- V_O with 2 added F near the m-HfO2(001)/a-SiO2 interface, at a depth of 0.2 Å in monoclinic HfO2 from interface 1: HSE (remark: one site in one model; includes a wider rearrangement of the stack; this method missed its lab check) CTL (0/-2) relative to the m-HfO2 VBM 5.30 eV